Simulation summary

Calculations on an In atom (neighbours O at 2.07, 2.09, 2.15, 2.25, 2.40 and 2.47 Å; nearest metal Zn at 3.03 Å; 4.48 Å from the defect) at an O vacancy (charge +1; the missing O was bonded to 3 In and 1 Zn; nearest metals In at 1.4 Å, In at 2.5 Å, In at 2.6 Å, Zn at 2.6 Å and Zn at 3.6 Å) in amorphous In-Ga-Zn oxide (In:Ga:Zn = 2:1:1) with HSE06 on r2SCAN geometries (remark: a learned potential made the glass; it may ionize in a larger cell; this form is never the stable one in HSE06) yield a Ns↑ − Ns↓ in the atom's PAW sphere of 0.006 electrons, a p spin population ρp inside the atom's PAW sphere of 0.003 electrons and a d contribution to the atomic spin moment inside the PAW sphere of 0.001 electrons.
With r2SCAN ΔSCF on r2SCAN+rVV10 geometries, we obtain for an Al atom (in C2H6Al; bonded to 2 C, and to 3 Mo of the surface) of reacted AlMe2Cl (split into C2H6Al (on Mo) and Cl (on Mo)) on bare (110)-oriented molybdenum surface (coverage = 0.89/nm2) (remark: not checked against measurements; other products may be lower) an Al 2p3/2 binding energy plus the adsorbate-free surface's work function, minus the 2p3/2 binding energy of Al bonded to 2 C and Cl in gaseous AlMe2Cl of -3.65 eV, an initial-state part of the Al 2p3/2 shift (relative to Al bonded to 2 C and Cl in gaseous AlMe2Cl, after adding the adsorbate-free surface's work function) of -0.29 eV and a final-state (screening) part of the Al 2p3/2 shift (relative to Al bonded to 2 C and Cl in gaseous AlMe2Cl, after adding the adsorbate-free surface's work function) of -3.36 eV.
With ωB97M-V/SMD//B3LYP-D4, we obtain for the aqueous cleavage of the Ge-Ge bond of GeH(GeH3)F-GeH3 (a cluster model of germanium) by OH⁻ (3 further explicit waters, etchant at 1 mol/L, associative path) (remark: this method missed its lab check) an E_elec(RC) rel. to isolated reactants of -37.5 kJ mol⁻¹, an Eel(INT1, adduct) − Eel(separated reactants) of -75.4 kJ mol⁻¹, an INT2 electronic energy relative to infinitely separated reactants (bond broken, new substituent on the central atom) of -10.4 kJ mol⁻¹, an electronic energy ΔE of the third TS (transfer of H) measured from the isolated reactants of 28.5 kJ mol⁻¹ and an electronic energy of the product complex relative to the isolated reactants of -76.5 kJ mol⁻¹.
With rev-vdW-DF2, we obtain for splitting of chemisorbed Ir(CO) into a iridium adatom and adsorbed CO on Ir(211) (remark: this method puts whole depositions too far uphill) a surface reaction energy ΔE, each adsorbate in its own cell of -0.03 eV.
Calculations on the Al(CH3CH(CH2)CH3)2F adsorbate on the (110) face of NiAl terminated by aluminum and nickel with detailed balance with unit sticking on optB88-vdW//rev-vdW-DF2 (remark: the same calculation in rev-vdW-DF2 missed its lab check on binding energies) yield a base-10 logarithm of the desorption rate constant in s⁻¹ at 200 °C of -0.9, a base-10 logarithm of the desorption rate constant in s⁻¹ at 300 °C of 2.5 and a base-10 logarithm of the desorption rate constant in s⁻¹ at 400 °C of 4.8.
Calculations on the gas-phase reaction AsH2(OEt) → AsH + EtOH with transition-state theory on ωB97M(2)//PBE0-D3(BJ) (remark: not checked against measurements; the products need a change of spin) yield a log10 of the high-pressure-limit rate constant in s⁻¹ at 200 °C of -10.1, a log10 of the high-pressure-limit rate constant in s⁻¹ at 300 °C of -5.9 and a log10 of the high-pressure-limit rate constant in s⁻¹ at 400 °C of -3.0.
Calculations on Si-doped Ge (Fd-3m, 3.12 at.% substitutional Si, 1.4×10²¹ cm⁻³) (neutral dopants in a periodic supercell, undoped r2SCAN lattice parameters, without SOC, CBM taken at L) with r²SCAN (remark: not checked against measurements) yield an energy shift of the top of the valence band on doping, with the cores of the host atoms lined up of -0.019 eV, a band-unfolding weight of the VBM state of 100 %, a fraction of the valence band edge state on silicon of 1.9 %, a doping-induced conduction band edge shift (aligned at the host cores) of 0.007 eV, a Bloch character retained by the conduction band edge of 99 % and a Si contribution to the conduction band minimum of 2.6 %.
With RPBE, we obtain for Cu at the (11-22)[1-100] symmetric tilt grain boundary in hcp Ru (1.06 solute atoms per nm²) (remark: the same calculation in r2SCAN missed its lab check) a solute segregation energy from its most stable site in bulk Ru to the most favourable segregation site (negative for exothermic segregation) of -0.24 eV.
Calculations on one Fe atom on free-standing pristine monolayer GaS with RPBE on r2SCAN+rVV10 geometries (remark: the same calculation in r2SCAN+rVV10 missed its lab check) yield a binding strength at the deepest site, measured from the isolated atom (positive if bound) of 2.29 eV and a transition-state energy relative to the isolated atom, for passage through the sheet of -0.28 eV.
Calculations on the etch step H(g) → H (on its neighbour Si), with the surface's Ge-Si parted (the first reaction of H• near the Ge-Si back bond of (*Si)2(*SiH)GeH) on Si0.5Ge0.5(100) 2×1 with a single H bonded to each dimer atom (at a site where one Si atom starts bonded to Si at 2.35, Ge at 2.38, Ge at 2.40, Ge at 2.41 Å, 1.22 nm² cell) with HSE06-D3(BJ)//r2SCAN+rVV10 with a ωB97M-V cluster correction (remark: not checked against measurements; one random arrangement of the alloy) yield a reaction energy relative to the separated reactants of -1.14 eV.
With r²SCAN, we obtain for O at the Cu Σ11 (332) symmetric tilt GB with [1-10] tilt axis (fcc) (on a Cu site at a distance of 0.9 Å from the grain boundary plane, 1 solute atom per 1.20 nm² of boundary) (remark: this method missed its lab check; the solute relaxes over 1 Å off that site) a segregation energy relative to an interstitial site in bulk Cu (negative = favorable segregation) of -0.60 eV.
With GGA-PBEsol, we obtain for a complex of the H interstitial and the O interstitial in diamond-cubic germanium (at the measured lattice, charge +1, C2 symmetry, local vibrational mode: the highest of 5, mainly a stretch of O-H) an ω_harm (64-site cell, 1 k-point) of 3271 cm-1.
Calculations on an O atom (bonded to 3 Ga; 3.96 Å from the defect) at interstitial H (charge -1; as H on metal; nearest metals Ga at 1.6 Å, Ga at 2.1 Å, Ga at 2.8 Å, Ga at 2.8 Å and Ga at 3.5 Å) in Ga2O3 (amorphous) with HSE06 on r2SCAN geometries (remark: such values missed their lab check; a learned potential made the glass; usually not the lowest form at this charge) yield a ¹⁷O NMR quadrupolar coupling parameter C_Q of 6.17 MHz.
With r2SCAN+rVV10, we obtain for ZrO2:Ga (Pca2₁, 12.5% cation-site substitution, 3.12% of O sites vacant for charge balance) (fully relaxed, single Zr28Ga4O62 SQS) (remark: not checked against measurements; the polar phase is strongly distorted) a unit-cell parameter a of 5.262 Å, a b lattice parameter of 5.043 Å and a unit-cell parameter c of 5.077 Å.
With r2SCAN+rVV10, we obtain for ZrCp(NMe2)3 adsorbed on bare TiN(100) (0.86 intact molecules per nm²) a d_min(Zr_ads-N_surf) of 2.39 Å, a d_min(N_ads-Ti_surf) of 2.26 Å, a largest-magnitude change in Zr-N bond length on adsorption (signed) of 0.266 Å, a largest-magnitude change in Zr-C bond length on adsorption (signed) of 0.102 Å and a largest-magnitude change in C-N bond length on adsorption (signed) of 0.025 Å.
With r²SCAN, we obtain for wurtzite GaN with hafnium substituted on 18.8% of cation sites and a compensating cation-vacancy concentration of 6.25% of cation sites (fully relaxed, single Ga36Hf9N48 SQS) (remark: not checked against measurements) a unit-cell parameter a of 3.269 Å and a unit-cell parameter c of 5.174 Å.